Computed values

We ran HSE on a Ga dangling bond backed by two As atoms and one O atom near the Al₂O₃ interface with the cation-terminated (001) face of In₀.₅Ga₀.₅As (0.5 Å into the In0.5Ga0.5As from interface 1, the upper cation-terminated (001) face of In0.5Ga0.5As against Al2O3, total charge 0, reaction: Ga-H + H′2 → Ga-H′ + HH′) (remark: one path at one site in one model; not checked against measurements) and found that its energy of the initial state relative to the neutral passivated site alone and H2 in the gas is 0.01 eV, its energy of the transition state relative to the neutral passivated site alone and H2 in the gas is 1.31 eV and its energy of the final state relative to the neutral passivated site alone and H2 in the gas is 0.07 eV. When a gallium dangling bond back-bonded to three nitrogen atoms near the interface of SiO₂ on polar GaN faces (0.7 Å into the GaN from interface 1, the Ga face, (0001), of GaN against SiO2, total charge 0, reaction: among the atoms of Ga-H + H′2, a step that breaks Ga-O, Ga-H and H-H and forms Ga-H and H-H) is calculated with RPBE (remark: one path at one site in one model; not checked against measurements), the energy of the initial state relative to the neutral passivated site alone and H2 in the gas is 0.28 eV.